We ran r2SCAN+rVV10 with HSE06 band edges on R-3m RbLuS2(10-14) on I4/mmm Ba4As2O(101) and found that its barrier height for holes going from RbLuS2 to Ba4As2O is -1.43 eV and its barrier height for electrons going from Ba4As2O to RbLuS2 is 0.669 eV.
We ran r2SCAN+rVV10 with HSE06 band edges on trigonal La2O3(0001) deposited on Sr4As2O(001) and found that its barrier height for holes going from La2O3 to Sr4As2O is -2.75 eV and its barrier height for electrons going from Sr4As2O to La2O3 is 0.778 eV.